Crystal, Symmetry, Theory, Remark, net magnetic moment μ [μB per atom]
SrO, "P4/nmm, #129", DFT (r2SCAN), -, 0.00
Ba3Sn4Ge2, C2/m, DFT (r2SCAN), -, 0.00
Sc2Mn5, "P-1, #2", DFT (r2SCAN), the magnetic order is undecided, 0.20
MnPdGe2, P-3m1, DFT (r2SCAN), -, 0.86